Simulation summary

tetragonal ordered AlAs<sub>0.5</sub>Sb<sub>0.5</sub> in P-4m2 was studied in PBE, where its bulk modulus K equals 57 GPa.
Within LDA, rhombohedral Sc<sub>2</sub>Te<sub>3</sub> in R-3m is found to have a formation energy from the elements of -1.24 eV per atom.
Within PET-OMAD-S (machine-learned potential), tetragonal BaTe<sub>2</sub> in I4/mcm (+2% isotropic strain within the (001) plane) is found to have a softest optical mode frequency at q = 0 (negative if unstable) of 17.42 cm^-1.
monoclinic ordered In<sub>0.75</sub>Ga<sub>0.25</sub>N in Pm was studied in GFN1-xTB (tight binding) (remark: without LO-TO splitting), where its highest phonon wavenumber at q = 0 (without LO–TO splitting) equals 446 cm^-1.